Computed values

Crystal  Case  Functional  Remark  Result
SrO-terminated tetragonal SrTiO3(001), hydroxylated with 3.3 μ2-OH (Sr–OH–Sr) and 3.3 lattice OH nm⁻²  etch step *Sr + *OH + HF(g) + HF(g) → *Sr-F + HF(g) + H2O(g) (HF turning OH into H2O, with a second HF as the proton's relay, with its F going to Sr), A = 1.21 nm² per surface cell  ωB97M-V//r2SCAN+rVV10  not checked against measurements; a better way to the gas may need less; other bonds change too; the surface is metastable, as it has a lower form  energy to desorb both gaseous products 2.80 eV
α-cristobalite SiO2(101) at a single-silanol coverage of 4.9 groups/nm²  etch step (*NH)Si(CH3)3 + HF(g) + H2O(g) → *NH2 + H2O(g) + SiF(CH3)3(g) (HF breaking the last Si-N back bond, with H2O as the proton's relay), 1.63 nm² slab model  r2SCAN+rVV10  not checked against measurements; a better way to the gas may need less  ΔE_des for removal of both gas-phase products 1.24 eV